First-principles data

crystal	space group	theory	magnetic moment [Bohr magnetons per atom]
RaCd$_{2}$P$_{2}$	No. 139	r²SCAN+rVV10	0.00